Simulation summary

crystal & symmetry & theory & remark & result \\
\hline
CuAgIn2 & Imm2, No. 44 & DFT (r2SCAN) & - & average volume per atom 20 Å³ per atom \\
Sr3InCrO6 & R-3c, No. 167 & hybrid DFT (HSE06) & - & largest sphere-integrated Cr moment magnitude 2.46 Bohr magnetons \\
C2H10CeCl3O3 & P-1, No. 2 & r2SCAN+rVV10 & - & Ce atomic magnetic moment μ(Ce) 0.96 Bohr magnetons \\
Mg4ZnGa & P4/mmm, No. 123 & DFT (r2SCAN) & metallic, and in good metals electrons carry most of the heat & Pugh's ductility index (B/G) 2.42; longitudinal wave speed cL 4.77 km s⁻¹; transverse speed of sound 2.46 km s⁻¹; average sound velocity 2.75 km s⁻¹; θ_Debye 304 K; minimum lattice thermal conductivity 0.74 W/(m K) \\
Mn4Al13Si4 & F-43m & DFT (r2SCAN) & - & unscreened Drude plasma frequency ħω_p 1.74 eV; lowest plasmon energy 18.32 eV; solar-weighted absorptance of an optically thick sample 43 %; visible light transmission (VLT) through a 10 nm film 16 %; average interband dielectric loss factor ε″ over the 800–2500 nm band 43 \\
ZnSnVF6 & P-31c, No. 163 & r2SCAN+U shifted to the HSE06 gap & - & n(0) 1.67; ε_inf 2.80; n(589 nm) 1.71; long-wavelength birefringence 0.001; refractive-index anisotropy at 589 nm 0.001; Abbe's number 23 \\
Bi2SnS4 & R-3m, No. 166 & r2SCAN+rVV10 & - & band gap pressure coefficient -81.0 meV/GPa; calculated band gap volume deformation potential 2.86 eV; B 35.3 GPa \\
VFe2 & I4/mmm, No. 139 & DFT (r2SCAN) & metallic, and in good metals electrons carry most of the heat & Pugh's ductility index (B/G) 1.64; longitudinal wave speed cL 6.25 km s⁻¹; transverse speed of sound 3.62 km s⁻¹; average sound velocity 4.02 km s⁻¹; θ_Debye 519 K; minimum lattice thermal conductivity 1.4 W/(m K) \\
YZrPt2 & P21/m & DFT (r2SCAN) & - & nearest-neighbour bond length d(Zr–Pt) 2.73 Å; nearest-neighbour bond length d(Y–Pt) 2.88 Å \\
Ir2MoSi & P4/mmm, No. 123 & hybrid DFT (HSE06) & - & largest sphere-integrated Mo moment magnitude 0.98 Bohr magnetons \\
C2H5NS & P2_1/c, No. 14 & r2SCAN+rVV10 & - & S 3p orbital occupancy per atom 4.4; barycentre of the filled part of the S 3p band referenced to the valence band edge Ev -1.27 eV \\
Ag6CoF12 & P-1, No. 2 & r2SCAN+U & metallic, and in good metals electrons carry most of the heat & Pugh's ductility index (B/G) 4.77; longitudinal wave speed cL 3.90 km s⁻¹; transverse speed of sound 1.58 km s⁻¹; average sound velocity 1.79 km s⁻¹; θ_Debye 219 K; minimum lattice thermal conductivity 0.67 W/(m K) \\
Sm2Zn17 & R-3m, No. 166 & DFT (r2SCAN) & metallic, and in good metals electrons carry most of the heat & Pugh's ductility index (B/G) 1.47; longitudinal wave speed cL 4.77 km s⁻¹; transverse speed of sound 2.85 km s⁻¹; average sound velocity 3.15 km s⁻¹; θ_Debye 375 K; minimum lattice thermal conductivity 0.93 W/(m K) \\
Ti3NbGe2C2 & P3m1, No. 156 & DFT (r2SCAN) & - & CIE L* 73; CIELAB a* 3; colour coordinate b* -2; C*ab 3 \\
BaSrAuZn & Amm2 & DFT (r2SCAN) & - & nearest-neighbour bond length d(Au–Zn) 2.69 Å; nearest-neighbour bond length d(Sr–Zn) 3.29 Å; nearest-neighbour bond length d(Ba–Au) 3.44 Å \\
Y2ZrIn & P4/mmm, No. 123 & DFT (r2SCAN) & - & reflectivity at 450 nm 46 %; reflectivity at 550 nm 56 %; reflectivity at 633 nm 58 %; reflectivity at 650 nm 59 % \\